First-principles data

DFT (PBEsol) predicts that NpCuPO(100) in P4/nmm, tetragonal (7.4 Å film) has a workfunction of 3.9 eV.
DFT (PBEsol) gives Ca2PtAu(010) in P21/m, monoclinic (8.8 Å film) a workfunction of 3.1 eV.